First-principles data

formula  symmetry  functional  result
ordered W0.5Mo0.5B  Pmc2_1  DFT-r2SCAN  N(EF) 0.46 per eV per atom
Al2(SeO3)3·6H2O  P-62c  r²SCAN+rVV10  energy separation between the two highest valence bands 0.00 eV